Simulation summary

| compound | symmetry | method | E_f [eV atom⁻¹] |
|---|---|---|---|
| NiRuSc | Imma, No. 74 | r2SCAN | -0.45 |
| CuRh6Sc5 | Immm, No. 71 | r2SCAN | -0.92 |
| F7K2Pb2Rb | C2/m, No. 12 | r2SCAN | -2.68 |
| MoNb6Ti2 | P-1, No. 2 | r2SCAN | 0.00 |